DFT results

WMo3S8 [Pmm2] was studied in MACE-MPA-0+D3(BJ) (machine-learned potential), where its bulk modulus equals 74 GPa.